DFT results

| formula | system | functional | remark | equilibrium defect charge at EF − EV = 0, referenced to the 4H-SiC valence band [e] | lowest-formation-energy charge state at the 4H-SiC conduction band minimum [e] |
|---|---|---|---|---|---|
| Al on Si's site near the interface of nitrided SiO2 on the polar faces of 4H-SiC | 5.8 Å into the 4H-SiC from interface 1, the Si face, (0001), of 4H-SiC against nitrided SiO2 | TASK | one site in one model; shallow levels aren't counted | 0.00 | -1 |